Calculated properties

transition-state theory with Eckart tunneling on PBE0-D3(BJ)//ωB97X-D3(BJ) run on the gas-phase abstraction Mo(N(CH3)2)4 + CH3 → Mo(CH3NCH2)(N(CH3)2)3 + CH4 (remark: not checked against measurements; overstated, as the saddle lies below the reactants) finished: common logarithm of the high-pressure limiting rate coefficient in cm³ molecule⁻¹ s⁻¹ at 100 °C = -13.7, common logarithm of the high-pressure limiting rate coefficient in cm³ molecule⁻¹ s⁻¹ at 200 °C = -13.8, common logarithm of the high-pressure limiting rate coefficient in cm³ molecule⁻¹ s⁻¹ at 300 °C = -13.8, common logarithm of the high-pressure limiting rate coefficient in cm³ molecule⁻¹ s⁻¹ at 400 °C = -13.8
transition-state theory with Eckart tunneling on PW6B95-D3(BJ)//ωB97X-D3(BJ) run on gas-phase ligand exchange Rh(EtCp)(cod) + Al(CH3)3 → Rh(CH3)(cod) + Al(EtCp)(CH3)2, cod: 1,5-cyclooctadiene (remark: not checked against measurements) finished: common logarithm of the high-pressure limiting rate coefficient in cm³ molecule⁻¹ s⁻¹ at 100 °C = -28.7, common logarithm of the high-pressure limiting rate coefficient in cm³ molecule⁻¹ s⁻¹ at 200 °C = -24.3, common logarithm of the high-pressure limiting rate coefficient in cm³ molecule⁻¹ s⁻¹ at 300 °C = -22.2, common logarithm of the high-pressure limiting rate coefficient in cm³ molecule⁻¹ s⁻¹ at 400 °C = -21.1
transition-state theory with Eckart tunneling on PBE0-D3(BJ)//ωB97X-D3(BJ) run on gas-phase reaction Hf(CH3O)(MeCp)2(CH3) + cyclo[CH2SiH2CH2SiH2] → Hf(CH2SiH2CH2SiH2OCH3)(MeCp)2(CH3), second reactant: a molecular model of a carbosilane ring of two Si; surface modeled: a low-k organosilicate (remark: not checked against measurements; part of the path wasn't followed, so the barrier may be higher) finished: common logarithm of the high-pressure limiting rate coefficient in cm³ molecule⁻¹ s⁻¹ at 100 °C = -28.6, common logarithm of the high-pressure limiting rate coefficient in cm³ molecule⁻¹ s⁻¹ at 200 °C = -26.3, common logarithm of the high-pressure limiting rate coefficient in cm³ molecule⁻¹ s⁻¹ at 300 °C = -24.7, common logarithm of the high-pressure limiting rate coefficient in cm³ molecule⁻¹ s⁻¹ at 400 °C = -23.6
transition-state theory with Eckart tunneling on ωB97M-V//ωB97X-D3(BJ) run on oxidative addition Rh(CH2CHCH2)(CO)2(g) + HBr(g) → RhH(CH2CHCH2)Br(CO)2(g) (remark: this method missed its lab check on rates; may be far slower at low pressure) finished: common logarithm of the high-pressure limiting rate coefficient in cm³ molecule⁻¹ s⁻¹ at 100 °C = -20.1, common logarithm of the high-pressure limiting rate coefficient in cm³ molecule⁻¹ s⁻¹ at 200 °C = -18.7, common logarithm of the high-pressure limiting rate coefficient in cm³ molecule⁻¹ s⁻¹ at 300 °C = -17.7, common logarithm of the high-pressure limiting rate coefficient in cm³ molecule⁻¹ s⁻¹ at 400 °C = -17.1
transition-state theory with Eckart tunneling on ωB97M-V//ωB97X-D3(BJ) run on gas-phase conversion of SiHCl2NH2 to SiCl2(NH2)2 via protonolysis by NH3 with release of H2 (remark: this method missed its lab check on rates) finished: common logarithm of the high-pressure limiting rate coefficient in cm³ molecule⁻¹ s⁻¹ at 100 °C = -31.8, common logarithm of the high-pressure limiting rate coefficient in cm³ molecule⁻¹ s⁻¹ at 200 °C = -28.3, common logarithm of the high-pressure limiting rate coefficient in cm³ molecule⁻¹ s⁻¹ at 300 °C = -25.9, common logarithm of the high-pressure limiting rate coefficient in cm³ molecule⁻¹ s⁻¹ at 400 °C = -24.1
transition-state theory with Eckart tunneling on r2SCAN-D4//ωB97X-D3(BJ) run on the gas-phase protolysis SiHF(CH3)2 + HF → SiHF2CH3 + CH4 (remark: the same calculation in ωB97M-V missed its lab check on rates) finished: common logarithm of the high-pressure limiting rate coefficient in cm³ molecule⁻¹ s⁻¹ at 100 °C = -28.2, common logarithm of the high-pressure limiting rate coefficient in cm³ molecule⁻¹ s⁻¹ at 200 °C = -25.1, common logarithm of the high-pressure limiting rate coefficient in cm³ molecule⁻¹ s⁻¹ at 300 °C = -23.0, common logarithm of the high-pressure limiting rate coefficient in cm³ molecule⁻¹ s⁻¹ at 400 °C = -21.6
transition-state theory with Eckart tunneling on r2SCAN-D4//ωB97X-D3(BJ) run on gas-phase ligand exchange via proton transfer RhCl3 + CH3C(O)OH → Rh(CH3C(O)O)Cl2 + HCl (remark: the same calculation in ωB97M-V missed its lab check on rates; a ground state's spin is unsure; needs a change of spin, so may be far slower; overstated, as the saddle lies below the reactants) finished: log10 k (k in cm³ molecule⁻¹ s⁻¹, 100 °C, singlet path, high-pressure limit) = -9.6, log10 k (k in cm³ molecule⁻¹ s⁻¹, 200 °C, singlet path, high-pressure limit) = -10.3, log10 k (k in cm³ molecule⁻¹ s⁻¹, 300 °C, singlet path, high-pressure limit) = -11.1, log10 k (k in cm³ molecule⁻¹ s⁻¹, 400 °C, singlet path, high-pressure limit) = -11.6
transition-state theory with Eckart tunneling on r2SCAN-D4//ωB97X-D3(BJ) run on the gas-phase protolysis Ta(CH3)2Cl3 + HCl → Ta(CH3)Cl4 + CH4 (remark: the same calculation in ωB97M-V missed its lab check on rates) finished: common logarithm of the high-pressure limiting rate coefficient in cm³ molecule⁻¹ s⁻¹ at 100 °C = -16.6, common logarithm of the high-pressure limiting rate coefficient in cm³ molecule⁻¹ s⁻¹ at 200 °C = -15.9, common logarithm of the high-pressure limiting rate coefficient in cm³ molecule⁻¹ s⁻¹ at 300 °C = -15.5, common logarithm of the high-pressure limiting rate coefficient in cm³ molecule⁻¹ s⁻¹ at 400 °C = -15.1
transition-state theory with Eckart tunneling on r2SCAN-D4//ωB97X-D3(BJ) run on gas-phase ligand exchange via proton transfer Ga(CH3)3 + (CH3)2NNH2 → Ga(CH3N(CH3)NH)(CH3)2 + CH4 (remark: the same calculation in ωB97M-V missed its lab check on rates) finished: common logarithm of the high-pressure limiting rate coefficient in cm³ molecule⁻¹ s⁻¹ at 100 °C = -20.2, common logarithm of the high-pressure limiting rate coefficient in cm³ molecule⁻¹ s⁻¹ at 200 °C = -19.2, common logarithm of the high-pressure limiting rate coefficient in cm³ molecule⁻¹ s⁻¹ at 300 °C = -18.5, common logarithm of the high-pressure limiting rate coefficient in cm³ molecule⁻¹ s⁻¹ at 400 °C = -17.9
transition-state theory with Eckart tunneling on PBE0-D3(BJ)//ωB97X-D3(BJ) run on gas-phase abstraction Co(Me-amd)2 + OH → Co(CH3NC(CH2)NCH3)(Me-amd) + H2O, Me-amd: N,N'-dimethylacetamidinate (remark: not checked against measurements; overstated, as the saddle lies below the reactants) finished: common logarithm of the high-pressure limiting rate coefficient in cm³ molecule⁻¹ s⁻¹ at 100 °C = -9.3, common logarithm of the high-pressure limiting rate coefficient in cm³ molecule⁻¹ s⁻¹ at 200 °C = -9.2, common logarithm of the high-pressure limiting rate coefficient in cm³ molecule⁻¹ s⁻¹ at 300 °C = -9.3, common logarithm of the high-pressure limiting rate coefficient in cm³ molecule⁻¹ s⁻¹ at 400 °C = -9.5
transition-state theory with Eckart tunneling on PBE0-D3(BJ)//ωB97X-D3(BJ) run on vapor-phase conversion of TiHBr3 and SiH4 into TiH2Br2 and SiH3Br by exchange of ligands (remark: not checked against measurements) finished: common logarithm of the high-pressure limiting rate coefficient in cm³ molecule⁻¹ s⁻¹ at 100 °C = -24.8, common logarithm of the high-pressure limiting rate coefficient in cm³ molecule⁻¹ s⁻¹ at 200 °C = -22.1, common logarithm of the high-pressure limiting rate coefficient in cm³ molecule⁻¹ s⁻¹ at 300 °C = -20.4, common logarithm of the high-pressure limiting rate coefficient in cm³ molecule⁻¹ s⁻¹ at 400 °C = -19.3
transition-state theory with Eckart tunneling on PW6B95-D3(BJ)//ωB97X-D3(BJ) run on gas-phase conversion of W(CH3)6 to W(CH3)5I via protonolysis by HI with release of CH4 (remark: the same calculation in ωB97M-V missed its lab check on rates) finished: common logarithm of the high-pressure limiting rate coefficient in cm³ molecule⁻¹ s⁻¹ at 100 °C = -19.1, common logarithm of the high-pressure limiting rate coefficient in cm³ molecule⁻¹ s⁻¹ at 200 °C = -18.1, common logarithm of the high-pressure limiting rate coefficient in cm³ molecule⁻¹ s⁻¹ at 300 °C = -17.4, common logarithm of the high-pressure limiting rate coefficient in cm³ molecule⁻¹ s⁻¹ at 400 °C = -16.9
transition-state theory with Eckart tunneling on ωB97M-V//ωB97X-D3(BJ) run on gas-phase ligand-exchange reaction Co(acac)2 + SiH2Cl2 → Co(acac)Cl + SiH2ClOC(CH3)(CHC(CH3)(O)), acac: acetylacetonate (remark: not checked against measurements) finished: common logarithm of the high-pressure limiting rate coefficient in cm³ molecule⁻¹ s⁻¹ at 100 °C = -18.9, common logarithm of the high-pressure limiting rate coefficient in cm³ molecule⁻¹ s⁻¹ at 200 °C = -18.2, common logarithm of the high-pressure limiting rate coefficient in cm³ molecule⁻¹ s⁻¹ at 300 °C = -17.7, common logarithm of the high-pressure limiting rate coefficient in cm³ molecule⁻¹ s⁻¹ at 400 °C = -17.3
transition-state theory with Eckart tunneling on r2SCAN-D4//ωB97X-D3(BJ) run on gas-phase ligand exchange via proton transfer MoBr4 + HN(CH3)2 → Mo(N(CH3)2)Br3 + HBr (remark: the same calculation in ωB97M-V missed its lab check on rates) finished: common logarithm of the high-pressure limiting rate coefficient in cm³ molecule⁻¹ s⁻¹ at 100 °C = -16.2, common logarithm of the high-pressure limiting rate coefficient in cm³ molecule⁻¹ s⁻¹ at 200 °C = -15.7, common logarithm of the high-pressure limiting rate coefficient in cm³ molecule⁻¹ s⁻¹ at 300 °C = -15.3, common logarithm of the high-pressure limiting rate coefficient in cm³ molecule⁻¹ s⁻¹ at 400 °C = -15.1
transition-state theory with Eckart tunneling on r2SCAN-D4//ωB97X-D3(BJ) run on gas-phase abstraction W((CH3)3CN)2(N(CH3)2)2 + CH3 → W(CH3C(CH2)(CH3)N)((CH3)3CN)(N(CH3)2)2 + CH4 (remark: not checked against measurements) finished: common logarithm of the high-pressure limiting rate coefficient in cm³ molecule⁻¹ s⁻¹ at 100 °C = -17.7, common logarithm of the high-pressure limiting rate coefficient in cm³ molecule⁻¹ s⁻¹ at 200 °C = -16.9, common logarithm of the high-pressure limiting rate coefficient in cm³ molecule⁻¹ s⁻¹ at 300 °C = -16.3, common logarithm of the high-pressure limiting rate coefficient in cm³ molecule⁻¹ s⁻¹ at 400 °C = -15.9
transition-state theory with Eckart tunneling on ωB97M-V//ωB97X-D3(BJ) run on gas-phase ligand exchange Cu(dmap)2 + Al(CH3)3 → Cu(dmap)(CH3) + Al(dmap)(CH3)2, dmap: 1-dimethylamino-2-propoxide (remark: not checked against measurements; overstated, as the saddle lies below the reactants; the pair may be trapped as a complex) finished: common logarithm of the high-pressure limiting rate coefficient in cm³ molecule⁻¹ s⁻¹ at 100 °C = -9.7, common logarithm of the high-pressure limiting rate coefficient in cm³ molecule⁻¹ s⁻¹ at 200 °C = -10.8, common logarithm of the high-pressure limiting rate coefficient in cm³ molecule⁻¹ s⁻¹ at 300 °C = -11.8, common logarithm of the high-pressure limiting rate coefficient in cm³ molecule⁻¹ s⁻¹ at 400 °C = -12.4
transition-state theory with Eckart tunneling on CCSD(T)//ωB97X-D3(BJ) run on insertion SiH2I2(g) + SiHCl(g) → SiH2ISiHClI(g) (remark: the same calculation in ωB97M-V missed its lab check on rates; overstated, as the saddle lies below the reactants; may be far slower at low pressure; its basis overbinds saddles with such heavy atoms, so the barrier is probably too low) finished: common logarithm of the high-pressure limiting rate coefficient in cm³ molecule⁻¹ s⁻¹ at 100 °C = -13.6, common logarithm of the high-pressure limiting rate coefficient in cm³ molecule⁻¹ s⁻¹ at 200 °C = -13.8, common logarithm of the high-pressure limiting rate coefficient in cm³ molecule⁻¹ s⁻¹ at 300 °C = -13.9, common logarithm of the high-pressure limiting rate coefficient in cm³ molecule⁻¹ s⁻¹ at 400 °C = -13.9
transition-state theory with Eckart tunneling on CCSD(T)//ωB97X-D3(BJ) run on gas-phase conversion of SiHCl2I to SiHClI2 via protonolysis by HI with release of HCl (remark: the same calculation in ωB97M-V missed its lab check on rates; its basis overbinds saddles with such heavy atoms, so the barrier is probably too low) finished: common logarithm of the high-pressure limiting rate coefficient in cm³ molecule⁻¹ s⁻¹ at 100 °C = -37.3, common logarithm of the high-pressure limiting rate coefficient in cm³ molecule⁻¹ s⁻¹ at 200 °C = -32.2, common logarithm of the high-pressure limiting rate coefficient in cm³ molecule⁻¹ s⁻¹ at 300 °C = -28.9, common logarithm of the high-pressure limiting rate coefficient in cm³ molecule⁻¹ s⁻¹ at 400 °C = -26.6
transition-state theory with Eckart tunneling on PW6B95-D3(BJ)//ωB97X-D3(BJ) run on Ti(CH2)Cl3 + H2O abstraction channel of the gas-phase Ti(CH3)Cl3 + OH reaction (remark: not checked against measurements) finished: common logarithm of the high-pressure limiting rate coefficient in cm³ molecule⁻¹ s⁻¹ at 100 °C = -11.9, common logarithm of the high-pressure limiting rate coefficient in cm³ molecule⁻¹ s⁻¹ at 200 °C = -11.9, common logarithm of the high-pressure limiting rate coefficient in cm³ molecule⁻¹ s⁻¹ at 300 °C = -11.9, common logarithm of the high-pressure limiting rate coefficient in cm³ molecule⁻¹ s⁻¹ at 400 °C = -11.9
transition-state theory with Eckart tunneling on ωB97M-V//ωB97X-D3(BJ) run on gas-phase silylation reaction SiH3N(CH3)2 + Si2Cl6 → CH3N(CH3)SiH2SiCl3 + SiHCl3 (remark: not checked against measurements) finished: common logarithm of the high-pressure limiting rate coefficient in cm³ molecule⁻¹ s⁻¹ at 100 °C = -44.3, common logarithm of the high-pressure limiting rate coefficient in cm³ molecule⁻¹ s⁻¹ at 200 °C = -38.3, common logarithm of the high-pressure limiting rate coefficient in cm³ molecule⁻¹ s⁻¹ at 300 °C = -34.3, common logarithm of the high-pressure limiting rate coefficient in cm³ molecule⁻¹ s⁻¹ at 400 °C = -31.5
transition-state theory with Eckart tunneling on r2SCAN-D4//ωB97X-D3(BJ) run on gas-phase chlorination of allyl(dicarbonyl)cyclopentadienylmolybdenum by Al(CH3)2Cl, giving dicarbonylchlorido(cyclopentadienyl)molybdenum and Al(CH2CHCH2)(CH3)2 (remark: not checked against measurements; one step's saddle wasn't found in DFT) finished: common logarithm of the high-pressure limiting rate coefficient in cm³ molecule⁻¹ s⁻¹ at 100 °C = -32.1, common logarithm of the high-pressure limiting rate coefficient in cm³ molecule⁻¹ s⁻¹ at 200 °C = -27.0, common logarithm of the high-pressure limiting rate coefficient in cm³ molecule⁻¹ s⁻¹ at 300 °C = -24.3, common logarithm of the high-pressure limiting rate coefficient in cm³ molecule⁻¹ s⁻¹ at 400 °C = -22.8
transition-state theory with Eckart tunneling on PBE0-D3(BJ)//ωB97X-D3(BJ) run on addition WOF4(g) + HBr(g) → W(OH)BrF4(g) (remark: not checked against measurements; may be far slower at low pressure) finished: common logarithm of the high-pressure limiting rate coefficient in cm³ molecule⁻¹ s⁻¹ at 100 °C = -23.5, common logarithm of the high-pressure limiting rate coefficient in cm³ molecule⁻¹ s⁻¹ at 200 °C = -21.3, common logarithm of the high-pressure limiting rate coefficient in cm³ molecule⁻¹ s⁻¹ at 300 °C = -19.9, common logarithm of the high-pressure limiting rate coefficient in cm³ molecule⁻¹ s⁻¹ at 400 °C = -18.8
transition-state theory with Eckart tunneling on r2SCAN-D4//ωB97X-D3(BJ) (ωB97X-V for some structures) run on the gas-phase ligand exchange ReCl5 + BH3 → ReHCl4 + BH2Cl (remark: not checked against measurements; overstated, as the saddle lies below the reactants; strong spin-orbit coupling is left out) finished: common logarithm of the high-pressure limiting rate coefficient in cm³ molecule⁻¹ s⁻¹ at 100 °C = -10.9, common logarithm of the high-pressure limiting rate coefficient in cm³ molecule⁻¹ s⁻¹ at 200 °C = -11.1, common logarithm of the high-pressure limiting rate coefficient in cm³ molecule⁻¹ s⁻¹ at 300 °C = -11.2, common logarithm of the high-pressure limiting rate coefficient in cm³ molecule⁻¹ s⁻¹ at 400 °C = -11.3
transition-state theory with Eckart tunneling on PBE0-D3(BJ)//ωB97X-D3(BJ) run on addition CrO2Cl2(g) + SiH2Cl2(g) → CrO(SiH2ClO)Cl3(g) (remark: not checked against measurements; part of the path wasn't followed, so the barrier may be higher; may be far slower at low pressure) finished: common logarithm of the high-pressure limiting rate coefficient in cm³ molecule⁻¹ s⁻¹ at 100 °C = -30.6, common logarithm of the high-pressure limiting rate coefficient in cm³ molecule⁻¹ s⁻¹ at 200 °C = -27.3, common logarithm of the high-pressure limiting rate coefficient in cm³ molecule⁻¹ s⁻¹ at 300 °C = -25.1, common logarithm of the high-pressure limiting rate coefficient in cm³ molecule⁻¹ s⁻¹ at 400 °C = -23.6